Q: What does scalar-relativistic r2SCAN give for a neutral Na atom interacting with a neutral In atom in vacuum (screened-to-unscreened ratio of the internuclear potential, for the lowest state found) (remark: not checked against measurements)?
A: The Coulomb screening function at an internuclear distance of 0.5 Å is 0.0677, the Coulomb screening function at an internuclear distance of 0.6 Å is 0.0461, the Coulomb screening function at an internuclear distance of 0.7 Å is 0.0327, the Coulomb screening function at an internuclear distance of 0.8 Å is 0.0240, the Coulomb screening function at an internuclear distance of 0.9 Å is 0.0176 and the Coulomb screening function at an internuclear distance of 1 Å is 0.0125.

Task: estimate the scalar-relativistic r2SCAN result for a neutral C atom interacting with a neutral Tc atom in vacuum (screened-to-unscreened ratio of the internuclear potential, for the lowest state found) (remark: not checked against measurements; r2SCAN's free Tc atom has a configuration that isn't the lowest in CCSD(T)).
Answer: Coulomb screening function at an internuclear distance of 1.3 Å -0.000397 and Coulomb screening function at an internuclear distance of 1.4 Å -0.00154

Task: estimate the scalar-relativistic r2SCAN result for a neutral Fe atom interacting with a neutral Sr atom in vacuum (screened-to-unscreened ratio of the internuclear potential, for the lowest state found) (remark: not checked against measurements).
Answer: Coulomb screening function at an internuclear distance of 2 Å 6.89e-05, Coulomb screening function at an internuclear distance of 2.2 Å 6.43e-06 and Coulomb screening function at an internuclear distance of 2.4 Å -9.65e-05

Task: estimate the scalar-relativistic r2SCAN result for a neutral O atom interacting with a neutral Cd atom in vacuum (screened-to-unscreened ratio of the internuclear potential, for the lowest state found) (remark: not checked against measurements).
Answer: Coulomb screening function at an internuclear distance of 1.8 Å -0.000301 and Coulomb screening function at an internuclear distance of 2 Å -0.000468

Task: estimate the scalar-relativistic r2SCAN result for an isolated pair of neutral F and Cr atoms (lowest electronic state found, the interaction energy over the bare nuclei's repulsion) (remark: not checked against measurements).
Answer: Coulomb screening function at an internuclear distance of 0.9 Å 0.0139, Coulomb screening function at an internuclear distance of 1 Å 0.00929, Coulomb screening function at an internuclear distance of 1.1 Å 0.00570, Coulomb screening function at an internuclear distance of 1.2 Å 0.00283, Coulomb screening function at an internuclear distance of 1.3 Å 0.000732 and Coulomb screening function at an internuclear distance of 1.4 Å -0.000733

Q: What does scalar-relativistic r2SCAN give for a neutral F atom interacting with a neutral Na atom in vacuum (screened-to-unscreened ratio of the internuclear potential, for the lowest state found) (remark: not checked against measurements)?
A: The Coulomb screening function at an internuclear distance of 0.35 Å is 0.177, the Coulomb screening function at an internuclear distance of 0.4 Å is 0.142, the Coulomb screening function at an internuclear distance of 0.45 Å is 0.114, the Coulomb screening function at an internuclear distance of 0.5 Å is 0.0917, the Coulomb screening function at an internuclear distance of 0.6 Å is 0.0615 and the Coulomb screening function at an internuclear distance of 0.7 Å is 0.0435.

Q: What does scalar-relativistic r2SCAN give for a neutral He atom interacting with a neutral Br atom in vacuum (screened-to-unscreened ratio of the internuclear potential, for the lowest state found) (remark: not checked against measurements)?
A: The Coulomb screening function at an internuclear distance of 2.2 Å is 0.000542, the Coulomb screening function at an internuclear distance of 2.4 Å is 0.000276, the Coulomb screening function at an internuclear distance of 2.6 Å is 0.000135 and the Coulomb screening function at an internuclear distance of 2.8 Å is 6.29e-05.

Q: What does scalar-relativistic r2SCAN give for an isolated pair of neutral Cl and Bi atoms (lowest electronic state found, the interaction energy over the bare nuclei's repulsion) (remark: not checked against measurements)?
A: The Coulomb screening function at an internuclear distance of 0.7 Å is 0.0240, the Coulomb screening function at an internuclear distance of 0.8 Å is 0.0168 and the Coulomb screening function at an internuclear distance of 0.9 Å is 0.0120.

Task: estimate the scalar-relativistic r2SCAN result for a neutral Be atom interacting with a neutral Co atom in vacuum (screened-to-unscreened ratio of the internuclear potential, for the lowest state found) (remark: not checked against measurements).
Answer: Coulomb screening function at an internuclear distance of 0.35 Å 0.140, Coulomb screening function at an internuclear distance of 0.4 Å 0.113, Coulomb screening function at an internuclear distance of 0.45 Å 0.0932 and Coulomb screening function at an internuclear distance of 0.5 Å 0.0770

Q: What does scalar-relativistic r2SCAN give for a neutral F atom interacting with a neutral Hg atom in vacuum (screened-to-unscreened ratio of the internuclear potential, for the lowest state found) (remark: not checked against measurements)?
A: The Coulomb screening function at an internuclear distance of 2 Å is -0.000323.

Task: estimate the scalar-relativistic r2SCAN result for the isolated neutral In–In diatomic system (screened-to-unscreened ratio of the internuclear potential, for the lowest state found) (remark: not checked against measurements).
Answer: Coulomb screening function at an internuclear distance of 0.8 Å 0.0156, Coulomb screening function at an internuclear distance of 0.9 Å 0.0110, Coulomb screening function at an internuclear distance of 1 Å 0.00798, Coulomb screening function at an internuclear distance of 1.1 Å 0.00577, Coulomb screening function at an internuclear distance of 1.2 Å 0.00406 and Coulomb screening function at an internuclear distance of 1.3 Å 0.00283

Task: estimate the scalar-relativistic r2SCAN result for an isolated pair of neutral He and Ne atoms (lowest electronic state found, the interaction energy over the bare nuclei's repulsion) (remark: this method missed its lab check on noble gases' repulsion below 80 eV).
Answer: Coulomb screening function at an internuclear distance of 1.2 Å 0.0188, Coulomb screening function at an internuclear distance of 1.3 Å 0.0133, Coulomb screening function at an internuclear distance of 1.4 Å 0.00931, Coulomb screening function at an internuclear distance of 1.5 Å 0.00647, Coulomb screening function at an internuclear distance of 1.6 Å 0.00445 and Coulomb screening function at an internuclear distance of 1.8 Å 0.00206

Task: estimate the scalar-relativistic r2SCAN result for an isolated pair of neutral P and Pb atoms (lowest electronic state found, the interaction energy over the bare nuclei's repulsion) (remark: not checked against measurements).
Answer: Coulomb screening function at an internuclear distance of 0.3 Å 0.124, Coulomb screening function at an internuclear distance of 0.35 Å 0.0975, Coulomb screening function at an internuclear distance of 0.4 Å 0.0778, Coulomb screening function at an internuclear distance of 0.45 Å 0.0624, Coulomb screening function at an internuclear distance of 0.5 Å 0.0506 and Coulomb screening function at an internuclear distance of 0.6 Å 0.0345

Task: estimate the scalar-relativistic r2SCAN result for a neutral As atom interacting with a neutral Au atom in vacuum (screened-to-unscreened ratio of the internuclear potential, for the lowest state found) (remark: not checked against measurements).
Answer: Coulomb screening function at an internuclear distance of 0.8 Å 0.0117, Coulomb screening function at an internuclear distance of 0.9 Å 0.00815, Coulomb screening function at an internuclear distance of 1 Å 0.00566, Coulomb screening function at an internuclear distance of 1.1 Å 0.00386, Coulomb screening function at an internuclear distance of 1.2 Å 0.00260 and Coulomb screening function at an internuclear distance of 1.3 Å 0.00174

Task: estimate the scalar-relativistic r2SCAN result for a neutral N atom interacting with a neutral Pb atom in vacuum (screened-to-unscreened ratio of the internuclear potential, for the lowest state found) (remark: not checked against measurements).
Answer: Coulomb screening function at an internuclear distance of 0.5 Å 0.0560, Coulomb screening function at an internuclear distance of 0.6 Å 0.0377 and Coulomb screening function at an internuclear distance of 0.7 Å 0.0257

Task: estimate the scalar-relativistic r2SCAN result for a neutral Mo atom interacting with a neutral Pt atom in vacuum (screened-to-unscreened ratio of the internuclear potential, for the lowest state found) (remark: not checked against measurements; lacks spin-orbit coupling, which matters here).
Answer: Coulomb screening function at an internuclear distance of 1.1 Å 0.00348, Coulomb screening function at an internuclear distance of 1.2 Å 0.00233, Coulomb screening function at an internuclear distance of 1.3 Å 0.00153, Coulomb screening function at an internuclear distance of 1.4 Å 0.000986, Coulomb screening function at an internuclear distance of 1.5 Å 0.000609 and Coulomb screening function at an internuclear distance of 1.6 Å 0.000354